Compound & Case & Method & Peak of the defect's emission [eV] & Defect's classical barrier to capture [eV] \\
\hline
anticotunnite lithia & phosphorus-on-oxygen substitution & r2SCAN, against HSE06's band edges & 3.58 & 3.03 \\
scheelite-type hafnium germanate & nitrogen-on-oxygen substitution & r2SCAN, against HSE06's band edges & 2.60 & 1.35 \\